DFT results

formula	space group	case	method	result	expt.
CsTl₃Br₄	R3̄m, No. 166	-	r2SCAN+rVV10	density 6.73 g/cm³; energy above competing phases 11 meV/atom; cohesive energy 2.94 eV/atom	-
LiEu₂Ir	Fm3̄m, No. 225	-	DFT (r2SCAN)	density 9.13 g/cm³; energy above competing phases 49 meV/atom; cohesive energy 3.55 eV/atom; states at Fermi level 1.08 per eV per atom	-
Li₅Ta₂S₇	Cm, No. 8	nonmagnetic calculation	DFT (r2SCAN)	density 4.07 g/cm³; cohesive energy 4.47 eV/atom; states at Fermi level 0.098 per eV per atom	-
FeThI₅Br	P1, No. 1	-	r2SCAN+U	density 4.75 g/cm³; energy above competing phases 62 meV/atom	-
LiYPdPb	F4̄3m, No. 216	-	DFT-PBE	density 8.48 g/cm³; energy above competing phases -1 meV/atom; cohesive energy 3.76 eV/atom	-
RhIr₃B₄	P6₃/mmc, No. 194	-	DFT (r2SCAN)	density 14.50 g/cm³; energy above competing phases 21 meV/atom; cohesive energy 6.73 eV/atom; states at Fermi level 0.14 per eV per atom	-
YAuAl₃	I4mm, No. 107	-	DFT-PBE	density 6.18 g/cm³; energy above competing phases -19 meV/atom; cohesive energy 4.10 eV/atom; states at Fermi level 0.25 per eV per atom	-
CaNb₂N₄	Pc, No. 7	-	r2SCAN+rVV10	density 4.85 g/cm³; energy above competing phases 10 meV/atom; cohesive energy 6.25 eV/atom	-
Mn6Pt9Cu2Ga2	P4mm	-	DFT (r2SCAN)	density 13.85 g/cm³; energy above competing phases 59 meV/atom; cohesive energy 5.03 eV/atom; states at Fermi level 0.19 per eV per atom	-
TiV₂Ni₄Pt₃	Cm, No. 8	-	DFT (r2SCAN)	density 12.51 g/cm³; cohesive energy 5.47 eV/atom; states at Fermi level 0.541 per eV per atom	-
RbNbO3	I4/mmm	-	DFT (r2SCAN)	density 2.20 g/cm³; energy above competing phases 110 meV/atom; cohesive energy 5.76 eV/atom	-
tungsten hexachloride	R3m, No. 160	-	r2SCAN+rVV10	density 2.90 g/cm³; cohesive energy 3.24 eV/atom	WCl6 (phase not stated): density 3.52 g/cm³ (hexagonal)
CrTcI₇	P4₂/m, No. 84	-	r2SCAN+rVV10	density 4.83 g/cm³; energy above competing phases 153 meV/atom; cohesive energy 2.54 eV/atom	-
NbReSi₄	P4/mmm, No. 123	-	DFT (r2SCAN)	density 7.93 g/cm³; energy above competing phases 74 meV/atom; cohesive energy 5.83 eV/atom; states at Fermi level 0.22 per eV per atom	-
Na₄Fe₃SbO₈	P4₃2₁2, No. 96	-	r2SCAN+U	density 4.76 g/cm³; energy above competing phases 21 meV/atom	-
ordered Sr₀.₅Ca₀.₅	Fd3̄m, No. 227	-	DFT (r2SCAN)	density 2.16 g/cm³; energy above competing phases 31 meV/atom; cohesive energy 1.91 eV/atom; states at Fermi level 1.59 per eV per atom	-
K₂MgH₄	I4/mmm, No. 139	-	DFT-PBE	density 1.59 g/cm³; energy above competing phases -13 meV/atom; cohesive energy 2.01 eV/atom	-
ordered CuI₀.₂₅Br₀.₇₅	Amm2, No. 38	-	r2SCAN+rVV10	density 5.43 g/cm³; cohesive energy 3.05 eV/atom	-
Sr₉FeO₁₀	R3̄m, No. 166	-	r2SCAN+U	density 5.11 g/cm³	-
Li₂CuP	P6₃/mmc, No. 194	-	hybrid DFT (HSE06)	density 3.33 g/cm³; energy above competing phases -87 meV/atom	-
PbBiO2I2	P4/mmm	-	r2SCAN+rVV10	density 7.40 g/cm³; energy above competing phases 58 meV/atom; cohesive energy 3.37 eV/atom	-
NaNb₃Se₆	P6̄2m, No. 189	-	r2SCAN+rVV10	density 5.38 g/cm³; energy above competing phases 9 meV/atom; cohesive energy 4.87 eV/atom; states at Fermi level 0.42 per eV per atom	-
MgNiGa	Imma, No. 74	-	DFT (r2SCAN)	density 5.87 g/cm³; cohesive energy 3.44 eV/atom; states at Fermi level 0.30 per eV per atom	-
KNaZnSn	Pmmn	-	r2SCAN+rVV10	density 3.37 g/cm³; energy above competing phases 50 meV/atom; cohesive energy 1.99 eV/atom	-